DFT results

Calculations on Co substituting for Pd in Ti6PdIn in Pm-3 (1 in 4) with PBEsol+DMFT yield a highest long-lived on-site d-electron moment in the paramagnetic (PM) phase of 0.263 μ_B and an instantaneous d-shell moment (maximum over sites) of 1.677 μ_B.

Calculations on TaIrAl in P-62m with PET-MAD-S 1.6 (machine-learned potential) yield a GH of 84.95 GPa, an aggregate Young's modulus Y (VRH) of 222.7 GPa, an elastic modulus C11 of 334.9 GPa, an elastic modulus C12 of 163.9 GPa, an elastic modulus C13 of 113.0 GPa and an elastic modulus C33 of 321.7 GPa.

Calculations on Ba2Pt5Au5 in Pmmm with DFT-r2SCAN yield a DOS near EF (about ±0.4 eV) of 0.428 states/eV per atom.

With DFT-HSE06, we obtain for the (101) surface of Ti5Ga3 in I4/mcm (4.4 Å film) a DOS near EF (about ±0.2 eV) of 0.293 states/eV per atom, a spin polarisation near the Fermi level of 22.51 % and a largest local magnetic moment (spin contribution) of 1.370 μ_B.

With AM05, we obtain for Ga substituting for Zn (site 2 of 2) in BaPdZn2 in R3m (1 in 16) a DOS near EF (about ±0.4 eV) of 0.554 states/eV per atom.

With r2SCAN+SOC, we obtain for Ga at the In position (Ga_In) in WPt6In in P4/mmm (on 1 of 4 sublattice sites) (remark: doubtful: it includes the strain energy of another functional's geometry) a substitutional energy of 0.08 eV.

With r2SCAN+SOC, we obtain for the (100) surface of Ta5Mo in C2/m (9.8 Å film) a vacuum work function of 3.79 eV.

Calculations on a neutral As-on-Sc antisite (As_Sc) (5-fold site) in Sc10As3Se3 in P-62m (32 atoms per supercell) with DFT-r2SCAN yield a mean radial shift ⟨Δr⟩ of the defect's first neighbours (negative if inward) of 0.079 angstrom and a max. displacement of host atoms of 0.178 angstrom.

With MS0, we obtain for K at the Cs position (K_Cs) in CsRbAs3 in Fmmm (on 1 of 6 sublattice sites) (remark: doubtful: it includes the strain energy of another functional's geometry) a substitutional energy of 0.25 eV.

With DFT-r2SCAN, we obtain for a neutral Fe-on-Al antisite (Fe_Al) (next to 10 Fe) in ordered Fe5Ga0.5Al2.5 in C2 (32-atom supercell, referenced to the pure elements) (remark: doubtful: the cells may differ in a second way, such as a distortion that only some of them made, so their differences needn't come from the stated change) an E_f of 0.55 eV.

With DFT-PBEsol, we obtain for a LaYZn2In2(11-20) slab in P-3m1 (9.3 Å thick) a DOS near EF (about ±0.2 eV) of 0.811 states/eV per atom.

Calculations on a TiRh4Al5(110) slab in P4/mmm (6.3 Å thick) with HISS yield a vacuum work function of 4.51 eV.

With SOGGA11, we obtain for Sr2GaSiN in P21/m a calculated band gap Eg of 0.20 eV.

Calculations on a Sr2SbBr(11-20) slab in R-3m (7.1 Å thick) with HSE12 yield an electron affinity χ of 2.80 eV.

Calculations on Zr3TaW8 in P3m1 with PET-OMat-S (machine-learned potential) yield a ΔEf of -0.07 eV atom⁻¹.

Calculations on Y3Zn2Ga4 in C2/m with DFT-HSE06 yield a DOS near EF (about ±0.4 eV) of 0.361 states/eV per atom.